Simulation summary

formula & system & method & remark & result \\
\hline
ZnO & Os_Zn, charge +2, atom: Zn with 3 O at 1.90 Å, 5.3 Å from the defect & r²SCAN & - & ground-state q_Bader(Zn) 1.23 e; shift in the QTAIM atomic charge of Zn from its value in the defect-free crystal -0.04 e \\
amorphous InGaZnO4 with 6.9 OH per nm² & surface Zn atom (bonded to 4 O; 1.5 Å below the adsorbate-free surface's top heavy atom) beside the adsorbed product of the step O-H* + O-Mg(C5H5)* → (O)2Mg* + CpH (earlier: MgCp2 binds at O-H and loses Cp as CpH), coverage 0.86 per nm² & r2SCAN on r2SCAN+rVV10 geometries & one small patch, and a learned potential made the glass; the surface is metastable, as it has a lower form; the product may have lower forms & ground-state partial charge on Zn from Bader analysis 1.29 e; Bader charge of Zn with the core hole (hole charge included) 1.89 e \\